{"compound": "yttrium gallium aluminum nitride YGaAlN3", "space_group": "Cm", "method": "optB88-vdW", "electron effective mass [m_e]": 0.24}
{"compound": "scandium aluminum nitride ScAlN2", "space_group": "Cm", "method": "vdW-DF-cx", "electron effective mass [m_e]": 0.35}
{"compound": "KRbPd3Te4", "space_group": "Fdd2", "method": "DFT-PBE", "electron effective mass [m_e]": 0.52}
{"compound": "K-Na-Ga compound K3NaGa6", "space_group": "I4mm", "method": "DFT (LDA)", "remark": "doubtful", "electron effective mass [m_e]": 0.24}
{"compound": "CdZn4S4Se", "space_group": "R3m", "method": "DFT-PBE", "electron effective mass [m_e]": 0.13}
{"compound": "indium gallium aluminum arsenide InGaAlAs3", "space_group": "Imm2", "method": "PBEsol+SOC", "electron effective mass [m_e]": 0.03}
{"compound": "MgGeSi2O6", "space_group": "R3", "system": "sheet, 2 layers", "method": "DFT (LDA)", "electron effective mass [m_e]": 1.19}
{"compound": "W3S4Se2", "space_group": "Cm", "method": "optB88-vdW", "electron effective mass [m_e]": 0.58}
{"compound": "HfTiN2BrCl", "space_group": "Pm", "method": "DFT (LDA)", "remark": "doubtful", "electron effective mass [m_e]": 0.46}
{"compound": "hafnium zirconium titanium oxide HfZr2TiO8", "space_group": "I-4", "method": "DFT-PBEsol", "remark": "doubtful", "electron effective mass [m_e]": 2.74}
{"compound": "GaTeCl", "space_group": "Pnnm", "system": "2D slab, 1-layer", "method": "r2SCAN+D3(BJ)", "electron effective mass [m_e]": 0.31}
{"compound": "MgSn2GeO4", "space_group": "Pm", "method": "DFT (LDA)", "electron effective mass [m_e]": 0.42}